## reaction Rh(CH2CHCH2)(CO)2* → Rh(CH2CHCH)(CO)2* + H* on Si-terminated MnP-type RhSi(011) (axes b < a < c) precovered with 7.6 I per nm², slab area 1.58 × 10⁻¹⁴ cm² per cell
r²SCAN+rVV10//rev-vdW-DF2 results
remark: the same calculation in rev-vdW-DF2 missed its lab check on clean surfaces' barriers; an adsorbed state may be short-lived; the layer rearranges into a higher form than its reference, and a lower one may exist; only an estimate, as no saddle converged
activation barrier relative to the adsorbed reactant: 3.08 eV

## dangling bond on a Ga atom bonded to three N, with H added, near the interface of Si3N4 on the polar orientations of Al0.25Ga0.75N, cation-polar (0001) Al0.25Ga0.75N/Si3N4 interface #1, site 0.6 Å into Al0.25Ga0.75N
HISS results
remark: one site in one model; shallow levels aren't counted; a lower structure may be missing; a form with H as a separate proton is probably lower
lowest-energy charge state over the entire Al0.25Ga0.75N bandgap: 0.00 e

## sphalerite-structure Al0.75Sc0.25N:(Mg,Hf) with 4.17 at.% Mg and 4.17 at.% Hf relative to all cations, unstressed, disorder represented by a single Al32Sc12Hf2Mg2N48 quasirandom cell
r²SCAN+rVV10 results
V per cation: 23.19 Å^3

## amorphous InGaZnO_x (In/Ga/Zn molar ratio 1/4/1), Ga atom (bonded to 4 O; 2.36 Å from the defect) at interstitial H (charge -1; as a hydroxyl; nearest metals Zn at 2.4 Å, Ga at 2.4 Å, Ga at 2.4 Å, Ga at 2.5 Å and Ga at 2.7 Å)
HSE06 on r²SCAN geometries results
remark: such values missed their lab check; a learned potential made the glass; metals trap two of the electrons, and in HSE06 such forms are almost never as stable as charge +1; includes a lasting rearrangement of the glass
⁷¹Ga quadrupolar coupling constant C_Q: -17.9 MHz